First-principles data

DFT-HSE06 gives interstitial H in amorphous In-Si-Zn-O with an In:Si:Zn atomic ratio of 3:1:2 (remark: a learned potential made the glass; not checked against measurements; leaves out levels buried in the valence band; some of its traps are shallow in r2SCAN, and may ionise in a larger cell) a standard deviation of the occupied single-particle (Kohn-Sham) defect level across sites, hydroxyl beside two trapped electrons, q = -1 of 0.45 eV.
DD-PBE0 predicts that missing oxygen atom in amorphous In-Mg oxide with an In-to-Mg atomic ratio of 5:1 (remark: a learned potential made the glass; leaves out levels buried in the valence band; some of its traps are shallow in r2SCAN, and may ionise in a larger cell) has an inter-site standard deviation of the occupied defect-state Kohn-Sham eigenvalue, charge 0 of 0.37 eV.